With HSE06, we obtain for MgBeGe<sub>2</sub>P<sub>4</sub> [I-4] (+2% (110) biaxial strain) (remark: without LO-TO splitting) a top zone-centre optical mode of 512 1/cm.